Computed values

| Formula | Theory | Remark | n-type Schottky barrier height [eV] | p-type Schottky barrier height [eV] |
|---|---|---|---|---|
| Si(110) covered by Lu₃Si₅, with Sb segregation | r²SCAN with HSE06 band edges | this method failed its lab check | 0.18 | 0.94 |